{"compound": "Sc2HfGa", "space_group": "P-3m1, trigonal", "method": "r2SCAN", "bulk modulus [GPa]": 83}
{"compound": "Pb18Ti5TeO36", "space_group": "Cm", "method": "r2SCAN+rVV10", "formation energy [eV/atom]": -1.65}
{"compound": "Li4Cd2SnGeO8", "space_group": "Pm, monoclinic", "method": "HSEsol", "calculated band gap [eV]": 3.67}
{"compound": "orthorhombic silicon diselenide", "system": "arsenic atom occupying a selenium lattice site", "method": "r2SCAN+rVV10, against HSE06's band edges", "defect's deepest level, from the nearer band edge [eV]": 1.09, "defect's donor level, below the conduction-band bottom [eV]": 2.25, "defect's acceptor level, above the valence-band top [eV]": 1.53, "defect's classical barrier to capture [eV]": 1.43, "peak energy of the acceptor's emission [eV]": 1.26}
{"compound": "LiCu4Mg9BeGa5Te20", "space_group": "I-4", "method": "r2SCAN+rVV10", "formation energy [eV/atom]": -0.65}
{"compound": "Cu2GaBTe4(102) surface", "space_group": "I-42m, tetragonal", "method": "r2SCAN+rVV10", "surface energy [J/m2]": 0.47}
{"compound": "Pd4SbTe6I", "space_group": "P3m1", "method": "r2SCAN+rVV10", "bulk modulus [GPa]": 44}
{"compound": "Nb4MoS4", "space_group": "I4/m", "method": "r2SCAN", "formation energy [eV/atom]": -0.94}
{"compound": "Nb5MoSb4Te10", "space_group": "Fmm2, orthorhombic", "method": "r2SCAN+rVV10", "density [g/cm³]": 8.10, "energy above competing phases [meV/atom]": 47, "cohesive energy [eV/atom]": 4.21, "states at Fermi level [per eV per atom]": 0.26}
{"compound": "Sr3CrO5", "space_group": "P4/ncc", "method": "r2SCAN+U", "bulk modulus [GPa]": 56}
{"compound": "Sc2HfO5", "space_group": "P-1, triclinic", "method": "r2SCAN", "density [g/cm³]": 5.88, "cohesive energy [eV/atom]": 7.37}
{"compound": "MgAu14Ga(101) surface", "space_group": "P4/mmm, tetragonal", "method": "RPBE", "adsorption energy of O by RPBE [eV]": 1.33}
{"compound": "PdSe", "space_group": "P42/mmc", "system": "(103) surface", "method": "r2SCAN", "surface energy [J/m2]": 0.60}
{"compound": "Ni4Zn3Ga", "space_group": "I4/mmm, tetragonal", "method": "PBEsol", "formation energy [eV/atom]": -0.32}
{"compound": "CrNb10VAsTe15", "space_group": "Pm", "system": "(10-1) surface, slab: large", "method": "r2SCAN", "adsorption energy of H by r2SCAN [eV]": -0.64, "adsorption energy of N by r2SCAN [eV]": -0.94, "adsorption energy of H less that of N by r2SCAN [eV]": 0.30}
{"compound": "ZrTiN2", "space_group": "R-3m, rhombohedral", "method": "r2SCAN", "bulk modulus [GPa]": 261}
{"compound": "BaLaPt2Si6", "space_group": "P4mm", "method": "r2SCAN", "surface energy of the lowest termination of the easiest face [J/m²]": 0.78}
{"compound": "Cd2TiGeO6", "space_group": "P21/c, monoclinic", "method": "r2SCAN", "density [g/cm³]": 6.90, "energy above competing phases [meV/atom]": 48, "cohesive energy [eV/atom]": 4.82}
{"compound": "La6Zn4O13", "space_group": "Cm, monoclinic", "method": "r2SCAN+U", "bulk modulus [GPa]": 98}
{"compound": "PtIrSe2IF", "space_group": "P-1, triclinic", "method": "rev-vdW-DF2", "density [g/cm³]": 7.79, "states at Fermi level [per eV per atom]": 0.199}
{"compound": "Ni4O7", "space_group": "P3m1, trigonal", "method": "r2SCAN", "volume [Å³/atom]": 10.8}
{"compound": "Y8Ir", "space_group": "P-3m1, trigonal", "method": "PBEsol", "net magnetic moment [μB/atom]": 0.00}
{"compound": "HgBe4Te5", "space_group": "C2, monoclinic", "method": "HSE06", "calculated band gap [eV]": 2.37}
{"compound": "SrAg15CuCd7Ge8Se32", "space_group": "P1, triclinic", "method": "HSEsol", "volume [Å³/atom]": 25.7}